DFT results

## Cs2RbPaSe4 (space group No. 10)
r2SCAN+rVV10 shifted to the HSE06 gap results
calculated blueshift of the absorption onset from the bandgap: 0.30 eV
direct-transition absorption onset at α = 10 × 10⁴ cm⁻¹: 2.99 eV
α_dir(589 nm): 0.00 per μm
photovoltaic efficiency limit of a 0.5 μm film from direct optical transitions: 10.9 %

## Sc6Rh2Ag (space group No. 71)
r2SCAN meta-GGA results
optical dielectric constant (real part, 633 nm): -3.3
imaginary part of the dielectric function at 633 nm: 17